Simulation summary

- NbC in Fm-3m, O trapped at a vacancy of C, O next to 6 Nb: DFT-r2SCAN O LVM energy (lowest of 3 modes, fixed host) 38 meV, O vibrational energy ħω (middle of three modes, frozen host lattice) 38 meV, highest vibrational mode energy ħω of O (host atoms fixed) 38 meV
- ZrB2 in P6/mmm, O trapped at a vacancy of Zr, O next to 2 B: DFT-r2SCAN O LVM energy (lowest of 3 modes, fixed host) 59 meV, O vibrational energy ħω (middle of three modes, frozen host lattice) 65 meV, highest vibrational mode energy ħω of O (host atoms fixed) 73 meV